NbSeS (Pnma), (100) surface; r²SCAN+D4; E$_{surf}$: 0.14 J m-2
GeO (P2$_{1}$2$_{1}$2$_{1}$), chlorine interstitial (Cl$_{\mathrm{i}}$); r²SCAN, against HSE06's band edges; donor ionization energy: 1.02 eV; acceptor level above the VBM: 0.72 eV; deepest defect energy level (above the VBM or below the CBM, whichever is closer): 0.72 eV